Crystal; System; Method; Remark; ΔE_sol vs. corundum and monoclinic HfO₂ [eV per Al]
a free-standing (111) film of 6 cation layers cut from polar orthorhombic (Pca21) HfO2; polar axis c, with 1 × (OH⁻ added on the positive face and H⁺ added on the negative face), doped with 2 Al for Hf and 1 O vacancy per 45 Å² cell, dopants in the outermost cation layer at the polarization's positive face; r2SCAN+rVV10; "not checked against measurements; includes a lasting rearrangement of the host"; 0.482